First-principles data

ordered CuIn₀.₅Al₀.₅O₂ (C2/m), (010) slab, 6.1 Å film
functional: RPBE
calculated minimum direct band gap: 0.478 eV

zinc-blende GaP (F-43m), (110) surface, 7.7 Å film
functional: GGA-PBE
surface energy per unit area: 0.73 J/m2
expt.: surface energy 1.9 J/m² (zinc-blende, (110) face)

LiAlPI (R3m), Zn substituting for Li, 1 in 7
functional: PET-MAD-S 1.6 (machine-learned potential)
substitutional energy: -0.63 eV

ordered Al₀.₇₅Ga₀.₂₅P (P4̄3m)
functional: GGA-PBEsol
E_form: -0.53 eV/atom

SnGe₂SeTe₂ (P3m1)
functional: vdW-DF
remark: doubtful
harmonic mean of the directional hole effective masses: 0.132 mₑ

MnP-type chromium phosphide, (001) slab, 11.8 Å film
functional: r²SCAN
remark: doubtful: it includes the strain energy of another functional's geometry
surface energy per unit area: 2.44 J/m2

indium(III) telluride (R3̄m), 2D sheet, 1 layer
functional: PBE+D4
electronic DOS in a window of about ±0.2 eV centered on the Fermi energy: 0.397 states/eV per atom

B2 nickel monoaluminide, neutral missing Ni atom, 32-atom cell
functional: GGA-PBEsol
mean radial shift ⟨Δr⟩ of the defect's first neighbours (negative if inward): -0.046 Å
maximum displacement of a host atom from its unrelaxed position: 0.046 Å

WSeTe (P6̄m2), Nb replacing W (next to 6 Te), 1 in 8
functional: optB86b-vdW
calculated largest energy gap near the Fermi level: 0.376 eV
calculated energy of the lowest unoccupied state relative to the highest occupied state: 0.000 eV

CoPdSi₂ (P2₁), (100) slab, 13.9 Å film
functional: GGA-PBE
surface energy per unit area: 0.84 J/m2

B2 FeRh (Pm-3m), (110) surface, 4.3 Å film
functional: PET-OMat-S (machine-learned potential)
surface energy per unit area: 1.85 J/m2

Al4PAs2Sb (P3m1)
functional: r2SCAN+D3(BJ)
remark: doubtful: it includes the strain energy of another functional's geometry
E_form: -0.48 eV/atom

KLaSi2O6 (Pmn21)
functional: GGA-PBEsol
calculated electronic band gap: 2.72 eV

hafnium silicate (Cmmm)
functional: mBJ
calculated largest energy gap near the Fermi level: 3.595 eV
calculated energy of the lowest unoccupied state relative to the highest occupied state: 3.595 eV
expt.: HfSiO4 (amorphous): band gap 6.0 eV

CsHClF (Ima2), (010) slab, 10.3 Å film
functional: GGA-PBEsol
slab thickness between the outermost nuclei: 8.651 Å
separation of the closest pair of atoms: 1.011 Å

Y₂AlSi₂ (Immm), (100) slab, 4.1 Å film
functional: GGA-PBEsol
nearest-neighbor distance averaged over all atoms: 2.653 Å
slab thickness between the outermost nuclei: 2.667 Å
separation of the closest pair of atoms: 2.442 Å

CoRh₃Ag₂Cu₂ (P1)
functional: DFT-LDA
electronic DOS in a window of about ±0.4 eV centered on the Fermi energy: 1.102 states/eV per atom
spin polarization near E_F: -18.17 %
largest on-site spin moment: 1.561 μB

Hf₂TiC₃ (P3̄m1)
functional: DFT-LDA
remark: doubtful: it includes the strain energy of another functional's geometry
E_form: -0.95 eV/atom

Hf₂ZrN₂ (P2/m)
functional: GGA-PBEsol
mean atomic volume: 13.8 Å3/atom

Pt3PdGe2Si2 (Pm), Ga substituting for Ge (site 2 of 2), 25% Ga
functional: DFT-LDA
electronic DOS in a window of about ±0.4 eV centered on the Fermi energy: 0.249 states/eV per atom

SiGe7 (Pmm2), neutral Ge vacancy (site 5 of 5), 32-atom cell, Si-rich
functional: rSCAN
remark: doubtful: it includes the strain energy of another functional's geometry
defect formation energy: 3.73 eV

Mg2Hg2Se2TeS (Pm)
functional: HSE06@PBE
calculated electronic band gap: 0.76 eV

Cd₂TiSnO₆ (R3)
functional: GGA-PBEsol
a-axis lattice constant: 5.380 Å
c-axis length: 14.88 Å

Li₄Au₂GaAs (R3m), neutral missing Ga atom, 32-atom cell
functional: r²SCAN
electronic DOS in a window of about ±0.4 eV centered on the Fermi energy: 0.207 states/eV per atom